DFT results

PBE+D3+SOC predicts that ordered BiI₀.₇₅Br₀.₂₅ (space group Cm) (remark: doubtful: it includes the strain energy of another functional's geometry) has an energy of mixing from BiI and BiBr in the C2/m structure of 4.880 meV/atom.